Computed values

Task: estimate the r2SCAN with a full core hole result for an O atom (neighbours Ga at 1.95 Å (which has 5 O), In at 2.06 Å (5 O), In at 2.10 Å (6 O)) in a-InGaZnO (In:Ga:Zn = 3:1:2) (defect-free, quenched sample 1, 1 eV broadening, energy scale calibrated to ZnO's measured peak) (remark: not checked against measurements; a learned potential made the glass).
Answer: peak cross-section of the O K-edge absorption (1st of 2 peaks) 0.99 Mb and peak cross-section of the O K-edge absorption (2nd of 2 peaks) 0.69 Mb

Q: What does r2SCAN with a full core hole give for an O atom (neighbours Ga at 1.89 Å (which has 5 O), In at 2.11 Å (6 O), In at 2.15 Å (6 O)) in amorphous In-Ga oxide (In:Ga = 3:1) (defect-free, quenched sample 1, 1 eV broadening, energy scale calibrated to ZnO's measured peak) (remark: not checked against measurements; a learned potential made the glass)?
A: The peak cross-section of the O K-edge absorption (1st of 2 peaks) is 0.98 Mb and the peak cross-section of the O K-edge absorption (2nd of 2 peaks) is 0.75 Mb.

Task: estimate the LAK with a full core hole on r2SCAN geometries result for an O atom (of a hydroxyl; neighbours In at 2.12 Å (which has 6 O), In at 2.27 Å (5 O), In at 2.31 Å (6 O); H at 1.002 Å; 1.0 Å from the defect) at interstitial H (charge +1; as a hydroxyl; nearest metals In at 2.7 Å, In at 2.7 Å, In at 2.8 Å, In at 2.8 Å and In at 2.9 Å) in amorphous In-Ga-Zn oxide (In:Ga:Zn = 10:1:1) (1 eV broadening, energy scale calibrated to ZnO's measured peak) (remark: not checked against measurements; a learned potential made the glass).
Answer: peak cross-section of the O K-edge absorption (1st of 2 peaks) 0.84 Mb and peak cross-section of the O K-edge absorption (2nd of 2 peaks) 1.33 Mb

Task: estimate the LAK with a full core hole on r2SCAN geometries result for an O atom (neighbours Zn at 1.91 Å (which has 4 O), In at 2.15 Å (5 O), In at 2.19 Å (6 O), In at 2.20 Å (6 O)) in amorphous indium-zinc oxide (1:1 In:Zn) (defect-free, quenched sample 3, 1 eV broadening, energy scale calibrated to ZnO's measured peak) (remark: not checked against measurements; a learned potential made the glass).
Answer: peak cross-section of the O K-edge absorption (1st of 2 peaks) 0.97 Mb and peak cross-section of the O K-edge absorption (2nd of 2 peaks) 0.87 Mb

Task: estimate the LAK with a full core hole on r2SCAN geometries result for an O atom (neighbours Ga at 1.93 Å (which has 4 O), Ga at 1.98 Å (5 O), Zn at 2.06 Å (4 O), In at 2.33 Å (6 O); 2.44 Å from the defect) at an O vacancy (charge 0; the missing O was bonded to 1 In, 1 Ga and 2 Zn; nearest metals Zn at 1.4 Å, Zn at 1.7 Å, In at 2.3 Å, Ga at 2.7 Å and Ga at 3.1 Å) in melt-quenched amorphous InGaZnO4 (quench rate 3 K/ps) (1 eV broadening, energy scale calibrated to ZnO's measured peak) (remark: not checked against measurements; a learned potential made the glass; includes a lasting rearrangement of the glass).
Answer: peak cross-section of the O K-edge absorption (1st of 3 peaks) 1.41 Mb, peak cross-section of the O K-edge absorption (2nd of 3 peaks) 0.66 Mb and peak cross-section of the O K-edge absorption (3rd of 3 peaks) 0.64 Mb

Q: What does r2SCAN with half a core hole give for an O atom (neighbours Ga at 1.83 Å (which has 4 O), In at 2.10 Å (5 O), In at 2.14 Å (5 O)) in a-InGaZnO (In:Ga:Zn = 4:1:1) (defect-free, quenched sample 2, 1 eV broadening, energy scale calibrated to ZnO's measured peak) (remark: not checked against measurements; a learned potential made the glass)?
A: The peak cross-section of the O K-edge absorption (1st of 2 peaks) is 0.67 Mb and the peak cross-section of the O K-edge absorption (2nd of 2 peaks) is 1.10 Mb.

Q: What does LAK with a full core hole on r2SCAN geometries give for an O atom (neighbours Ga at 1.86 Å (which has 4 O), Zn at 2.09 Å (4 O), In at 2.13 Å (5 O), In at 2.39 Å (6 O)) in a-InGaZnO (In:Ga:Zn = 1:3:2) (defect-free, quenched sample 2, 1 eV broadening, energy scale calibrated to ZnO's measured peak) (remark: not checked against measurements; a learned potential made the glass)?
A: The peak cross-section of the O K-edge absorption (1st of 2 peaks) is 1.03 Mb and the peak cross-section of the O K-edge absorption (2nd of 2 peaks) is 1.01 Mb.

Q: What does LAK with a full core hole on r2SCAN geometries give for an O atom (neighbours Zn at 2.02 Å (which has 5 O), Zn at 2.04 Å (4 O), In at 2.17 Å (6 O), In at 2.21 Å (5 O)) in a-InGaZnO (In:Ga:Zn = 4:2:3) (defect-free, quenched sample 3, 1 eV broadening, energy scale calibrated to ZnO's measured peak) (remark: not checked against measurements; a learned potential made the glass)?
A: The peak cross-section of the O K-edge absorption (1st of 4 peaks) is 1.22 Mb, the peak cross-section of the O K-edge absorption (2nd of 4 peaks) is 0.68 Mb, the peak cross-section of the O K-edge absorption (3rd of 4 peaks) is 0.57 Mb and the peak cross-section of the O K-edge absorption (4th of 4 peaks) is 0.56 Mb.

Task: estimate the r2SCAN with half a core hole result for an O atom (neighbours Ga at 1.80 Å (which has 4 O), Ga at 1.82 Å (4 O), Ga at 2.34 Å (4 O); 3.01 Å from the defect) at an O vacancy (charge 0; the missing O was bonded to 3 Ga; nearest metals Ga at 1.1 Å, Ga at 1.7 Å, Ga at 2.6 Å, Ga at 3.1 Å and Ga at 3.5 Å) in Ga2O3 (amorphous) (1 eV broadening, energy scale calibrated to ZnO's measured peak) (remark: not checked against measurements; a learned potential made the glass).
Answer: peak cross-section of the O K-edge absorption (1st of 3 peaks) 1.22 Mb, peak cross-section of the O K-edge absorption (2nd of 3 peaks) 0.99 Mb and peak cross-section of the O K-edge absorption (3rd of 3 peaks) 0.54 Mb

Task: estimate the r2SCAN with half a core hole result for an O atom (of a hydroxyl; neighbours Zn at 2.05 Å (which has 4 O), Zn at 2.09 Å (4 O), Zn at 2.13 Å (5 O); H at 0.968 Å; 0.97 Å from the defect) at interstitial H (charge +1; as a hydroxyl; nearest metals Zn at 2.3 Å, Zn at 2.4 Å, Zn at 2.5 Å, Zn at 2.6 Å and Zn at 2.7 Å) in amorphous In-Zn oxide (In:Zn = 1:3) (1 eV broadening, energy scale calibrated to ZnO's measured peak) (remark: not checked against measurements; a learned potential made the glass).
Answer: peak cross-section of the O K-edge absorption (1st of 2 peaks) 0.99 Mb and peak cross-section of the O K-edge absorption (2nd of 2 peaks) 1.16 Mb

Q: What does LAK with a full core hole on r2SCAN geometries give for an O atom (neighbours In at 2.07 Å (which has 5 O), In at 2.08 Å (6 O), In at 2.09 Å (5 O)) in In2O3 (amorphous) (defect-free, quenched sample 2, 1 eV broadening, energy scale calibrated to ZnO's measured peak) (remark: not checked against measurements; a learned potential made the glass)?
A: The peak cross-section of the O K-edge absorption (1st of 2 peaks) is 0.94 Mb and the peak cross-section of the O K-edge absorption (2nd of 2 peaks) is 0.80 Mb.

Task: estimate the r2SCAN with half a core hole result for an O atom (neighbours Ga at 1.85 Å (which has 4 O), In at 2.09 Å (6 O), In at 2.11 Å (6 O)) in a-InGaZnO (In:Ga:Zn = 2:2:1) (defect-free, quenched sample 4, 1 eV broadening, energy scale calibrated to ZnO's measured peak) (remark: not checked against measurements; a learned potential made the glass).
Answer: peak cross-section of the O K-edge absorption (1st of 5 peaks) 1.06 Mb, peak cross-section of the O K-edge absorption (2nd of 5 peaks) 1.00 Mb, peak cross-section of the O K-edge absorption (3rd of 5 peaks) 1.08 Mb, peak cross-section of the O K-edge absorption (4th of 5 peaks) 0.50 Mb and peak cross-section of the O K-edge absorption (5th of 5 peaks) 0.42 Mb